DFT results

| compound | symmetry | system | method | remark | lattice constant a [Å] | lattice constant c [Å] | mean distance from the doped site to its 12 nearest neighbours [Å] | change in volume per atom [%] |
|---|---|---|---|---|---|---|---|---|
| germanium | P63/mmc | silver on a lattice site (Ag_Ge) (site 1 of 2), on 1 of 36 sublattice sites | DFT-PBEsol | doubtful: the cells may differ in a second way, such as a distortion that only some of them made, so their differences needn't come from the stated change | 2.966 | 9.689 | 3.004 | -0.085 |